DFT results

amorphous In-Ga-Zn oxide (In:Ga:Zn = 3:1:2), 24 Zn atoms, defect-free, quenched sample 1 by r2SCAN meta-GGA (remark: not checked against measurements; a learned potential made the glass) -> standard deviation of the initial-state Zn 1s core-level shift across atoms 0.26 eV, minimum initial-state ΔBE(Zn 1s) referenced to the average BE -0.46 eV, highest initial-state Zn 1s core-level shift (CLS) with respect to the atoms' mean binding energy 0.67 eV
a-InGaZnO (In:Ga:Zn = 2:3:1), 12 Zn atoms, pristine structure from quench run 1 by r2SCAN meta-GGA (remark: not checked against measurements; a learned potential made the glass) -> standard deviation of the initial-state Zn 1s core-level shift across atoms 0.37 eV, minimum initial-state ΔBE(Zn 1s) referenced to the average BE -0.87 eV, highest initial-state Zn 1s core-level shift (CLS) with respect to the atoms' mean binding energy 0.59 eV